First-principles data

- Mg3ZnO4 (space group C2/m), under 4.5 GPa pressure: DFT-HSE06 calculated Eg^dir 5.846 eV
- SnGe13 (space group I-4m2): DFT-PBEsol atomic volume 24 Å³ per atom
- MgGa2GeN4 (space group Pmm2): DFT-r2SCAN (remark: doubtful) direction-averaged hole mass mh (harmonic mean) 1.241 m_e
- NiCuTe (space group F-43m), at 20 GPa: DFT-HSE06 (remark: without LO-TO splitting) highest phonon wavenumber at q = 0 (without LO–TO splitting) 282 cm^-1
- BaAgAuSiSe4 (space group C2): SCAN calculated E_gap 0.8 eV
- CdZn5S4Te2 (space group P3m1): DFT-PBEsol atomic volume 23 Å³ per atom
- Au2InSn (space group Pm): DFT-HSE06 density of electronic states g(E) within roughly 0.2 eV on either side of the Fermi level 0.289 states/eV per atom, average electron speed at the Fermi level 11.78 10⁵ m/s
- In4Ga3N2As5 (space group R3m): DFT-PBEsol atomic volume 22 Å³ per atom